DFT results

non-crystalline HfO<sub>2</sub> with 6.7 surface OH groups per square nanometer, trichloro(cyclopentadienyl)hafnium adsorbed on a full inhibitor layer of butanethiol (bound by BuSH + OH* → C4H9S* + H2O; 3.3 per nm²), less one molecule per cell,, surface cell area 1.19 nm², p = 10 Pa by transition-state theory on optB88-vdW//r²SCAN+rVV10 (remark: not checked against measurements; one patch of a glass that a learned potential made; with estimated vibrations) → log10 of the equilibrium fractional coverage of the molecular (non-dissociated) precursor state at 250 °C, ignoring its reactions -0.1
clean (110) facet of W, (cyclopentadienyl)tris(dimethylamido)hafnium adsorbed on a full inhibitor layer of octylphosphonic acid (bound by OctPO3H2 → PC8H18O3* + ½ H2; 5.4 per nm²), surface cell area 1.48 nm², p = 10 Pa by transition-state theory on r²SCAN+rVV10 (remark: not checked against measurements; with estimated vibrations) → log10 of the equilibrium fractional coverage of the molecular (non-dissociated) precursor state at 250 °C, ignoring its reactions -9.9
clean (100) surface of TiN, (1,3-cyclohexadiene)(p-cymene)ruthenium adsorbed on a full inhibitor layer of acetylacetone (enol) (bound by Hacac → C5H7O2* + ½ H2; 3.4 per nm²), surface cell area 1.78 nm², p = 10 Pa by transition-state theory on r²SCAN+rVV10 (remark: not checked against measurements; its electronic state is in doubt; with estimated vibrations) → log10 of the equilibrium fractional coverage of the molecular (non-dissociated) precursor state at 250 °C, ignoring its reactions -8.7